First-principles data

Calculations on Li2Sn2C3 [#160] (at 2 GPa) with PBEsol yield a calculated band gap of 0.0 eV.

With r2SCAN, we obtain for WGeSi [#107] (+1.5% biaxial strain in the (001) plane, other dimensions held) a density of states within about 0.2 eV of the Fermi level of 0.120 states/eV per atom.

With mBJ, we obtain for Cd2TeSe [P-4m2] (-3.6% biaxial strain in the (110) plane, other dimensions held) a mean electron effective mass of 0.16 m_e.

Calculations on Li2BiNbO6 [#148] with PBE yield a volume of 12 Å³/atom.